compound, space group, functional, remark, formation energy referenced to the C2/m phases of TiTaSe₄ and HfTaSe₄ [meV per atom]
HfTiTa2Se8, P-1, MACE-MPA-0 (machine-learned potential), doubtful: it includes the strain energy of another functional's geometry, -0.364